Simulation summary

crystal  symmetry  system  theory  result
VWMo2  Fm-3m  -  r2SCAN  highest phonon energy 36 meV
ordered Ba0.5Ca0.5Al2O4  Imm2  300 K  r2SCAN  frequency below which heat is carried (50%) 70 cm-1; frequency below which heat is carried (90%) 391 cm-1